Computed values

[LDA on r2SCAN+rVV10 geometries] unsupported (001) nanosheet comprising 6 cationic layers of m-ZrO2 (P21/c), 2×1 cell, bare, doped with 2 Dy for Zr and 1 O vacancy per 54 Å² cell, dopants in the outermost cation layer (remark: not checked against measurements): E_sol(Dy) per Dy, bixbyite Dy2O3 absorbed, monoclinic ZrO2 expelled = -0.240 eV per Dy, vacuum-level step change ΔΔE_vac (doped minus undoped, dopant side minus opposite side) = -1.04 eV